{"formula": "ordered Hf₀.₅Ti₀.₅NiSn", "sg": "Pm", "xc": "DFT-r2SCAN", "r2SCAN gap without the coupling [eV]": 0.52}
{"formula": "La3SbTe2", "sg": "C2/c", "xc": "r²SCAN+rVV10", "electrons per atom (filled shells, La 5d)": 2.1, "electrons per atom (filled shells, La 4f)": 0.2, "band centre from the Fermi level (filled shells, La 4f) [eV]": -2.02, "electrons per atom (filled shells, Sb 5s)": 1.5, "band centre from the Fermi level (filled shells, Sb 5s) [eV]": -9.38, "electrons per atom (filled shells, Sb 5p)": 3.7}
{"formula": "Ba₂ScMg₃Sn₄", "sg": "P-4m2", "xc": "DFT-r2SCAN", "plasma frequency [eV]": 3.90, "rms Fermi velocity [×10⁵ m/s]": 7.46, "resistivity times mean free path [×10⁻¹⁶ Ω m²]": 31.3, "lowest plasma frequency [eV]": 1.12, "highest plasma frequency [eV]": 4.72, "resistivity times mean free path along best axis [×10⁻¹⁶ Ω m²]": 23.2}
{"formula": "ScAsSe", "sg": "Pnma", "xc": "r²SCAN shifted to the HSE06 gap", "refractive index at 589 nm (along a)": 5.08, "refractive index at 589 nm (along b)": 4.69, "refractive index at 589 nm (along c)": 3.99}